{"compound": "Ni3CoFe", "space_group": "Cm", "method": "r²SCAN", "V/N [A^3/atom]": 10.8}
{"compound": "CuSc3", "space_group": "Pnma", "method": "r²SCAN", "V/N [A^3/atom]": 20.9}
{"compound": "ScPd7As2", "space_group": "I4/mmm", "method": "r²SCAN", "V/N [A^3/atom]": 16.3}
{"compound": "GeO (germanous oxide)", "space_group": "P212121", "method": "r²SCAN", "V/N [A^3/atom]": 15.4}